DFT results

Q: What does SCAN0 give for MgZnCdS2Se (Cc)?
A: The calculated bandgap energy is 3.97 eV.

Q: What does PBEsol give for Ru substituting for V in scheelite-type YVO4 (I41/a) (1 in 4)?
A: The total spin moment m_s of the cell is 1 μ_B and the largest local spin magnetic moment μ_spin is 0.475 μ_B.

Q: What does HSE06 give for the tetragonal MgCa₄ (110) surface (I4/m) (6.8 Å film)?
A: The density of states within about 0.2 eV of the Fermi energy is 0.976 states/eV per atom.

Task: estimate the r2SCAN+D3(BJ)-ATM result for a 2D form of monoclinic CdV₂Br₆ (C2/m) (1 layer) (remark: not the ground state).
Answer: E_vac − E_CBM 3.17 eV

Q: What does r2SCAN+SOC give for L21 InPd₂Sc?
A: The density of states within about 0.2 eV of the Fermi energy is 0.471 states/eV per atom and the mean magnitude of the group velocity on the Fermi surface is 6.723 10⁵ m/s.

Task: estimate the r2SCAN result for Co substituting for Fe in Fe3Pt (Pm-3n) (1 in 24).
Answer: a 4.720 Å, mean distance between the dopant and its 14 nearest neighbours 2.733 Å and change in cell volume per atom -0.227 %

Task: estimate the HSE12s result for Se_Te (next to 1 Cu and 2 Pd) in monoclinic CuPdTe₄ (P2/m) (1 in 32).
Answer: density of states within about 0.4 eV of the Fermi energy 0.416 states/eV per atom

Q: What does MACE-MPA-0 (machine-learned potential) give for monoclinic lanthanum disilicate (La₂Si₂O₇) (C2/m) (remark: doubtful: the cell is unstable against strain in DFT)?
A: The bulk modulus B is 112 GPa.

Q: What does sX-LDA give for hexagonal diplatinum silicide (Pt₂Si) (P6̄2m)?
A: The density of states within about 0.4 eV of the Fermi energy is 0.173 states/eV per atom.

Task: estimate the HSE06 result for the orthorhombic PbCa₃H₂ (110) surface (Cmcm) (13.9 Å film) (remark: doubtful: it includes the strain energy of another functional's geometry).
Answer: surface energy per unit area 0.85 J/m2

Task: estimate the PBEsol result for the (311) surface of Cr (Im-3m) (3.8 Å film) (remark: doubtful).
Answer: density of states within about 0.2 eV of the Fermi energy 1.070 states/eV per atom, spin polarisation in the vicinity of the Fermi level 26.51 % and largest local spin magnetic moment μ_spin 1.512 μ_B

Q: What does MACE-MPA-0 (machine-learned potential) give for the (11-20) surface of CdGeTeO6 (P312) (7.6 Å film)?
A: The surface energy per unit area is 1.10 J/m2.

Task: estimate the PBEsol+DMFT result for the (110) surface of Mn2FeGe (F-43m) (6.0 Å film).
Answer: max. long-lived d moment (PM state) 3.172 μ_B and maximum equal-time d-shell moment 3.401 μ_B

Q: What does PBEsol give for F_O (site 2 of 2) in rhombohedral AlCrIn₂O₆ (R3) (8.33% F) (remark: doubtful: the moment doesn't fit the electron count, so bands are partly filled on this k-mesh)?
A: The total spin moment m_s of the cell is 6.394 μ_B and the largest local spin magnetic moment μ_spin is 2.655 μ_B.

Task: estimate the HSEsol result for orthorhombic Pd₂Se₃ (Pbcn).
Answer: calculated bandgap energy 0.00 eV

Task: estimate the HSE06 result for Al2Se2S (P1).
Answer: average distance from Se to its 2 nearest neighbors 2.395 Å